Calculated properties

Formula, Case, Theory, in-plane ⟨Y_2D⟩ [N/m]
CuO, sheet, PET-OMAD-S (machine-learned potential), 149.8